amorphous InGaZnO4 (cooled at 270 K/ps), O atom (bonded to 2 In and 1 Ga; 3.85 Å from the defect) at interstitial H (charge -1; as H on metal; nearest metals Zn at 1.7 Å, In at 1.8 Å, Ga at 3.0 Å, Zn at 3.0 Å and Ga at 3.5 Å) by HSE06 on r²SCAN geometries (remark: such values missed their lab check; a learned potential made the glass; usually not the lowest form at this charge) -> NQCC C_Q for ¹⁷O 5.72 MHz